{"formula": "(101) surface of α-cristobalite SiO₂ with 4.9 Q³ silanols/nm²", "case": "band of the bend of CH bonded to two C and Ru (mixed with the C-C stretch of CH bonded to two C and Ru; the highest in wavenumber of 5 such; 2 modes per cell) at the reacting site before the step O-Ru(C5H5)* + H2O → O-Ru(OH)* + CpH (earlier: RuCp2 binds at O-H and loses Cp as CpH), cell covering 1.6 square nanometres", "xc": "rev-vdW-DF2", "remark": "such values missed their lab check in r2SCAN+rVV10", "intensity-weighted average harmonic wavenumber [cm-1]": 1378}